Computed values

We ran rev-vdW-DF2 on the band of the skeletal bend at W bonded to five F and O (mixed with the torsion of OH bonded to Si; one mode per cell) at the reacting site after the step O-SiMe3* + WF6 → O-WF5* + SiMe3F (earlier: SiMe3(NMe2) binds at O-H and loses NMe2 as HNMe2) on α-cristobalite SiO₂(101) surface with 4.9 single silanol groups per nm² (1.6 nm² cell) (remark: not checked against measurements; the product may have lower forms; less sure, as it couples to atoms that were held) and found that its infrared intensity (per cell, field normal to the surface) is 0.3 km/mol.

When the band of the antisymmetric N-H stretch of weakly hydrogen-bonded NH2 bonded to Si (one mode per cell) at the reacting site after the step N-H* + Hf(NMe2)4 → N-Hf(NMe2)3* + HNMe2 on β-Si₃N₄(101̄0) with surface densities of 4.5 nm⁻² for NH₂ and 4.5 nm⁻² for NH (1.3 nm² cell) is calculated with rev-vdW-DF2 (remark: not checked against measurements; the product may have lower forms), the infrared intensity (per cell, field normal to the surface) is 0.2 km/mol.

When the band of the antisymmetric Si-C stretch of CH3 bonded to Si (mixed with the rock of CH3 bonded to Si; 2 modes per cell) at the reacting site after the step O-H* + SiMe3(NMe2) → O-SiMe3* + HNMe2 on OH-terminated Si(111) (one OH per surface Si atom) (1.2 nm² cell) is calculated with r2SCAN+rVV10 (remark: not checked against measurements; an idealized termination; the product may have lower forms), the infrared intensity (per cell, field normal to the surface) is 0.0 km/mol.

We ran rev-vdW-DF2 on the band of the wag of CH2 bonded to C and three Ru (one mode per cell) at the reacting site before the step ZnEt* → Zn* + Et* (earlier: ZnEt2 dissociates at its bond to Et) on Ru(0001) with no preadsorbed species (1.0 nm² cell) (remark: not checked against measurements) and found that its infrared intensity (per cell, field normal to the surface) is 0.0 km/mol.

When the band of the bend of OH bonded to two Zn (the lower in wavenumber of 2 such; one mode per cell) at the reacting site after the step O-H* + Si(OEt)4 → O-Si(OEt)3* + EtOH on OH-terminated amorphous InGaZnO₄ (6.9 OH nm⁻²) (1.2 nm² cell) is calculated with r2SCAN+rVV10 (remark: not checked against measurements; one small patch, and a learned potential made the glass; the product may have lower forms), the infrared intensity (per cell, field normal to the surface) is 7.7 km/mol.

When the band of the bend of CH bonded to two C and two Mo (mixed with the skeletal bend at CH bonded to two C and two Mo; bend of CH bonded to two C and Mo; the 5th highest in wavenumber of 5 such; one mode per cell) at the reacting site after the step C5H5* → C5H4* + H* (earlier: Cp is adsorbed alone) on Mo(110) with no preadsorbed species (1.1 nm² cell) is calculated with r2SCAN+rVV10 (remark: not checked against measurements; the product may have lower forms), the infrared intensity (per cell, field normal to the surface) is 3.2 km/mol.